crystal  functional  remark  highest occupied level relative to the bulk valence band maximum [eV]  lowest empty level relative to the bulk conduction band minimum [eV]
Σ7 (321)[-111] symmetric tilt grain boundary in diamond-cubic Si  PBEsol  from thin grains and few k-points, so it can be tenths of an eV off  -0.03  0.26